Calculated properties

reaction of SiHCl₃ with CH₃C(O)OH to form SiHCl₂OC(CH₃)(O) and HCl in the gas phase
functional: ωB97X-D3(BJ)
reacting Si-Cl bond length in reactant 1: 2.03 Å
Mayer bond order of the first reactant's reacting silicon–chlorine bond: 1.22
q_Hirshfeld(Si) in the first reactant: 0.35 e
H–O bond length (reacting bond, second reactant): 0.97 Å
Mayer bond order (MBO) of the reactive H–O bond in the second reactant: 0.95

ligand redistribution SiH₂I₂(g) + SiCl₄(g) → SiHClI₂(g) + SiHCl₃(g)
functional: ωB97X-D3(BJ)
new Si–Cl bond length in the first product: 2.03 Å
BO_Mayer(Si–Cl) of the new bond in product 1: 1.21
Hirshfeld charge q(Si) in the first product: 0.25 e
length of the newly formed Si–H bond in the second product: 1.47 Å
Mayer bond order (MBO) of the newly formed Si–H bond in the second product: 0.94
Hirshfeld charge of the silicon atom in the second product: 0.35 e